First-principles data

K2CuHgSiAs3 (Pm) was studied in r2SCAN+rVV10, where its formation enthalpy equals -0.24 eV per atom. Within DFT-r2SCAN, AgScO2 (R-3m) is found to have a formation enthalpy of -2.39 eV per atom. Ba3Ti2O7 (Fmm2) was studied in DFT-r2SCAN, where its formation enthalpy equals -3.33 eV per atom. Zr2FeNiSb2 (I-42d) was studied in HSEsol, where its formation enthalpy equals -0.67 eV per atom.